First-principles data

compound  system  functional  remark  quadrupole coupling C_Q of ¹⁷O [MHz]  field-gradient asymmetry η
low-density a-InGaZnO4 (ρ = 4.75 g/cm³)  O atom (bonded to 1 Ga and 2 Zn at 1.80 to 1.96 Å), defect-free, quenched sample 2  r²SCAN  such values missed their lab check; a learned potential made the glass  4.44  0.78